Calculated properties

compound  symmetry  case  functional  E<sub>vac</sub> − E<sub>F</sub> [eV]
aluminium arsenide (AlAs)  -  (001)-oriented film, ~8 Å thick, outermost Al replaced by In  LDA  4.50
hexagonal tantalum monosulfide (TaS)  #187  (11-20)-oriented surface, 9.8 Å thin film  BLYP  3.50
Ta2NbAl9  C2/m  (100) surface, 6.8 Å film  GGA-PBE  4.19
ThCo2As2  -  (100) film, about 8 Å thick (on the ordered crystal's own axes), with Ni for the outermost Co  GGA-PBEsol  4.15